When BaTiO₃ (perovskite, 8 f.u. cell, 4 Ca in place of Ba) (a single unstressed quasirandom supercell of Pmm2 symmetry, pseudocubic cell edges a ≤ b ≤ c) is calculated with DFT-LDA (remark: not checked against measurements; the perovskite cell's tilts and polarity may come from its cation order; includes local shifts around the defects), the average polar displacement of Ti along a is 0.000 Å, the average polar displacement of Ti along b is 0.000 Å and the c component of the average Ti polar displacement is 0.186 Å.

When the perovskite polymorph of SrTiO₃ ((111) film clamped to the lattice of SrMoO3, space group Cc, pseudocubic axes a ≤ b ≤ c) is calculated with DFT (PBEsol) (remark: not checked against measurements; functionals give different space groups; omits the quantum motion that keeps real SrTiO3 non-polar), the average polar displacement of Ti along a is 0.087 Å, the average polar displacement of Ti along b is 0.073 Å and the c component of the average Ti polar displacement is 0.069 Å.

When a SrTiO₃–BaTiO₃ perovskite superlattice with (001) orientation (1 and 1 cation planes in turn, stress-free, space group Cm, pseudocubic axes a ≤ b) is calculated with r2SCAN+rVV10 (remark: not checked against measurements; omits the quantum motion that keeps real SrTiO3 non-polar), the average polar displacement of Ti along a is 0.076 Å, the average polar displacement of Ti along b is 0.076 Å and the c component of the average Ti polar displacement is 0.076 Å.

When BaTiO₃ (perovskite, 8 f.u. cell, 5 Hf in place of Ti) (one quasi-random supercell, stress: none, space group: Pm, pseudocubic axes: a ≤ b ≤ c) is calculated with DFT-LDA (remark: not checked against measurements; includes local shifts around the defects), the average polar displacement of Ti along a is 0.000 Å, the average polar displacement of Ti along b is 0.098 Å and the c component of the average Ti polar displacement is 0.099 Å.

When rutile-structured TiO₂ ((100) film strained 25% of the way to the lattice of SnO2, space group Pnn2, the ideal rutile cell's axes) is calculated with DFT (PBEsol) (remark: not checked against measurements; functionals disagree on how polar it is; undoped rutile TiO2 comes out much too soft), the average polar displacement of Ti along a is 0.000 Å, the average polar displacement of Ti along b is 0.000 Å and the c component of the average Ti polar displacement is 0.121 Å.

When the perovskite polymorph of SrTiO₃ ((111) film at +3% biaxial strain, space group Cc, pseudocubic axes a ≤ b ≤ c) is calculated with DFT (PBEsol) (remark: not checked against measurements; omits the quantum motion that keeps real SrTiO3 non-polar), the average polar displacement of Ti along a is 0.124 Å, the average polar displacement of Ti along b is 0.099 Å and the c component of the average Ti polar displacement is 0.097 Å.

We ran DFT-LDA on SrTiO₃ (perovskite, 4 f.u. cell, 1 Ba in place of Sr) ((001) epilayer, in-plane strain ε_∥ = +3%, space group Pm, pseudocubic a ≤ b) (remark: not checked against measurements; for one orientation of the dopants; omits the quantum motion that keeps real SrTiO3 non-polar; includes local shifts around the defects) and found that its average polar displacement of Ti along a is 0.142 Å, its average polar displacement of Ti along b is 0.141 Å and its c component of the average Ti polar displacement is 0.000 Å.

We ran r2SCAN+rVV10 on rutile TiO2 ((110) film clamped to the lattice of RhO2, space group Cmm2, the ideal rutile cell's axes a ≤ b) (remark: not checked against measurements; undoped rutile TiO2 comes out much too soft) and found that its average polar displacement of Ti along a is 0.000 Å, its average polar displacement of Ti along b is 0.000 Å and its c component of the average Ti polar displacement is 0.127 Å.

When a (001) superlattice of rutile TiO2 and ZrO2 (1 and 1 cation planes in turn, stress-free, space group Cmc21, the ideal rutile cell's axes a ≤ b) is calculated with r2SCAN+rVV10 (remark: not checked against measurements; undoped rutile TiO2 comes out much too soft), the average polar displacement of Ti along a is 0.000 Å, the average polar displacement of Ti along b is 0.000 Å and the c component of the average Ti polar displacement is 0.231 Å.

When the perovskite polymorph of SrTiO₃ ((001) film clamped to the lattice of BaSnO3, space group Ima2, pseudocubic axes a ≤ b) is calculated with r2SCAN+rVV10 (remark: not checked against measurements; omits the quantum motion that keeps real SrTiO3 non-polar), the average polar displacement of Ti along a is 0.210 Å, the average polar displacement of Ti along b is 0.210 Å and the c component of the average Ti polar displacement is 0.000 Å.

We ran r2SCAN+rVV10 on the Ruddlesden-Popper phase Sr₄Ti₃O₁₀ ((001) film at +2% biaxial strain, space group Aea2, the ideal Ruddlesden-Popper cell's axes a ≤ b) (remark: not checked against measurements) and found that its average polar displacement of Ti along a is 0.086 Å, its average polar displacement of Ti along b is 0.086 Å and its c component of the average Ti polar displacement is 0.000 Å.

We ran DFT (PBEsol) on rutile TiO₂ codoped with 1 Al_Ti and 1 F_O per 16 f.u. (lowest-energy config. found, stress = 0, SG Cm, ideal rutile axes, a ≤ b) (remark: not checked against measurements; undoped rutile TiO2 comes out much too soft; includes local shifts around the defects) and found that its average polar displacement of Ti along a is 0.016 Å, its average polar displacement of Ti along b is 0.016 Å and its c component of the average Ti polar displacement is 0.030 Å.

When rutile TiO2 with 1 Al for Ti and 1 Cl for O in 16 formula units (lowest arrangement found, stress-free, space group Cm, the ideal rutile cell's axes a ≤ b) is calculated with DFT (PBEsol) (remark: not checked against measurements; the rutile cell can't hold a distortion that may lower it; undoped rutile TiO2 comes out much too soft; includes local shifts around the defects), the average polar displacement of Ti along a is 0.006 Å, the average polar displacement of Ti along b is 0.006 Å and the c component of the average Ti polar displacement is 0.026 Å.

When SrTiO₃ (perovskite, 4 f.u. cell, 1 Zr in place of Ti) (P1 phase in a (001) film epitaxially constrained to the SrMoO₃ lattice, referred to pseudocubic axes a ≤ b) is calculated with DFT-LDA (remark: not checked against measurements; for one orientation of the dopants; omits the quantum motion that keeps real SrTiO3 non-polar; includes local shifts around the defects), the average polar displacement of Ti along a is 0.060 Å, the average polar displacement of Ti along b is 0.057 Å and the c component of the average Ti polar displacement is 0.072 Å.

When a rutile cell of 16 TiO₂ formula units with 1 Ti replaced with Al and 1 H inserted interstitially (lowest-energy configuration found, relaxed to zero stress, space group P1, parent rutile axes with a ≤ b) is calculated with r2SCAN+rVV10 (remark: not checked against measurements; the rutile cell can't hold a distortion that may lower it; undoped rutile TiO2 comes out much too soft; includes local shifts around the defects), the average polar displacement of Ti along a is 0.032 Å, the average polar displacement of Ti along b is 0.004 Å and the c component of the average Ti polar displacement is 0.003 Å.

We ran DFT (PBEsol) on SrTiO₃ (perovskite, 4 f.u. cell, 1 Ba in place of Sr) ((111) film clamped to the lattice of SrRuO3, space group Pm, pseudocubic axes a ≤ b ≤ c) (remark: not checked against measurements; functionals disagree on how polar it is; for one orientation of the dopants; omits the quantum motion that keeps real SrTiO3 non-polar; includes local shifts around the defects) and found that its average polar displacement of Ti along a is 0.053 Å, its average polar displacement of Ti along b is 0.062 Å and its c component of the average Ti polar displacement is 0.062 Å.

We ran DFT (PBEsol) on the perovskite polymorph of BaTiO₃ ((001) film coherently strained to SrVO₃, space group P4mm, pseudocubic axes with a ≤ b) (remark: not checked against measurements) and found that its average polar displacement of Ti along a is 0.000 Å, its average polar displacement of Ti along b is 0.000 Å and its c component of the average Ti polar displacement is 0.320 Å.

When rutile TiO₂ with 1 Ti replaced by Y and 1 by P in a supercell of 8 formula units (lowest-energy configuration found, relaxed to zero stress, space group P1, parent rutile axes with a ≤ b) is calculated with DFT-LDA (remark: not checked against measurements; undoped rutile TiO2 comes out much too soft; includes local shifts around the defects), the average polar displacement of Ti along a is 0.061 Å, the average polar displacement of Ti along b is 0.012 Å and the c component of the average Ti polar displacement is 0.099 Å.

We ran DFT-LDA on SrTiO₃ (perovskite, 4 f.u. cell, 1 Zr in place of Ti) (film with 0% biaxial strain in the (111) plane, P1 symmetry, pseudocubic axes a, b, c from shortest to longest) (remark: not checked against measurements; for one orientation of the dopants; omits the quantum motion that keeps real SrTiO3 non-polar; includes local shifts around the defects) and found that its average polar displacement of Ti along a is 0.029 Å, its average polar displacement of Ti along b is 0.034 Å and its c component of the average Ti polar displacement is 0.076 Å.

When SrTiO₃ (perovskite, 4 f.u.) with 1 Sc-for-Ti and 1 Ta-for-Ti substitutions (most favorable arrangement found, cell and ions relaxed, space group P1, referred to pseudo-cubic axes a ≤ b ≤ c) is calculated with DFT-LDA (remark: not checked against measurements; functionals disagree on how polar it is; omits the quantum motion that keeps real SrTiO3 non-polar; includes local shifts around the defects), the average polar displacement of Ti along a is 0.036 Å, the average polar displacement of Ti along b is 0.030 Å and the c component of the average Ti polar displacement is 0.002 Å.

When anatase TiO₂ co-doped with 2 In and 1 W on Ti sites per 8 formula units (space group P1, fully optimized lattice, most stable atomic arrangement found, axes referred to ideal anatase with a ≤ b) is calculated with r2SCAN+rVV10 (remark: not checked against measurements; includes local shifts around the defects), the average polar displacement of Ti along a is 0.024 Å, the average polar displacement of Ti along b is 0.016 Å and the c component of the average Ti polar displacement is 0.012 Å.

When a rutile cell of 8 TiO₂ formula units with 2 Ti replaced with La and 2 Li inserted interstitially (lowest arrangement found, stress-free, space group Ima2, the ideal rutile cell's axes a ≤ b) is calculated with DFT (PBEsol) (remark: not checked against measurements; undoped rutile TiO2 comes out much too soft; includes local shifts around the defects), the average polar displacement of Ti along a is 0.000 Å, the average polar displacement of Ti along b is 0.000 Å, the c component of the average Ti polar displacement is 0.251 Å and the P_ion (formal charges) is 28.5 μC cm⁻².

When the perovskite polymorph of CaTiO₃ ((110) film clamped to the lattice of SrRuO3, space group Pna21, pseudocubic axes a ≤ b) is calculated with DFT (PBEsol) (remark: not checked against measurements), the average polar displacement of Ti along a is 0.000 Å, the average polar displacement of Ti along b is 0.000 Å and the c component of the average Ti polar displacement is 0.122 Å.

We ran DFT (PBEsol) on anatase TiO₂ co-doped with 1 In and 1 P on Ti sites per 8 formula units (most stable configuration found, fully relaxed cell, Cm symmetry, parent anatase axes a ≤ b) (remark: not checked against measurements; includes local shifts around the defects) and found that its average polar displacement of Ti along a is 0.000 Å, its average polar displacement of Ti along b is 0.021 Å and its c component of the average Ti polar displacement is 0.024 Å.